When the point defect Vac_Ga⁰ in ordered In₀.₅Ga₀.₅N in R3m (28-site supercell, all Δμ = 0 relative to the elemental phases) is calculated with revPBE (remark: doubtful: it includes the strain energy of another functional's geometry), the formation energy is 6.84 eV.
We ran DFT (PBE) on the point defect Vac_As⁰ (next to 2 Al and 2 In) in In₃Al₃As₅Sb in Cm (36-site supercell, all Δμ = 0 relative to the elemental phases) (remark: doubtful) and found that its formation energy is 2.76 eV.
When a neutral As vacancy (next to 3 Al and 1 In) in Al3InPAs3 in Amm2 (32-atom cell) is calculated with DFT (LDA) (remark: doubtful: the moment doesn't fit the electron count, so bands are partly filled on this k-mesh), the net spin moment of the cell is 0.872 μB and the largest spin moment on one atom is 0.166 μB.
We ran PET-OMat-S (machine-learned potential) on NbB2 in Cmmm and found that its volume is 9.3 Å³ per atom.
We ran DFT (r2SCAN) on the CrNbO₄ (100) surface in I-4m2 (3.9-Å-thick slab) and found that its mean distance to the nearest neighbour is 1.883 Å, its distance between the film's outermost nuclei is 2.844 Å and its shortest distance between two atoms is 1.798 Å.
We ran DFT (r2SCAN) on In₅GaN₆ in Cm and found that its calculated band gap is 0.00 eV.
When K₂HfF₆ in C2/c is calculated with SevenNet-l3i5 (machine-learned potential), the formation energy is -3.50 eV per atom.
We ran AM05 on VHfZrNbO8 in I-4 and found that its net magnetic moment is 0.17 μB per atom.
We ran rev-vdW-DF2 on the WSiC₂ (11-20) surface in R3m (6.2-Å-thick slab) (remark: doubtful: it includes the strain energy of another functional's geometry) and found that its surface energy is 2.32 J/m².
When a sheet of Sb₂SeTe₂ in R3m (layer count 3) is calculated with PBE+D3(BJ), the cleavage energy is 0.52 J/m².
When a sheet of Bi₃SbSe₃Te₃ in Pm (1 layer thick) is calculated with PBEsol+D3(BJ) (remark: doubtful: it includes the strain energy of another functional's geometry), the formation energy is -0.12 eV per atom.
When ScGa₂Al₃N₆ in Cm is calculated with DFT (r2SCAN), the mean electronic relative permittivity is 5.076 and the long-wavelength refractive index (mean over directions) is 2.253.